Simulation summary

SrN2I2 in #12 by r²SCAN+SOC => valence spin splitting 0.00 meV, valence spin splitting coefficient α 0.00 eV Å, conduction spin splitting 0.00 meV, conduction spin splitting coefficient α 0.00 eV Å
Ba4TlSbO8 in #65 by r²SCAN+SOC => valence spin splitting 0.00 meV, valence spin splitting coefficient α 0.00 eV Å, conduction spin splitting 0.00 meV, conduction spin splitting coefficient α 0.00 eV Å